DFT results

compound  space group  case  method  density of states within about 0.4 eV of the Fermi level [states/eV per atom]
PdSr2  No. 139  Pt substituting for Pd, substituted fraction x = 1/9  r²SCAN  0.586
SnGe5  C2221  B substituting for Ge (site 2 of 4), 1 in 20  LDA  0.157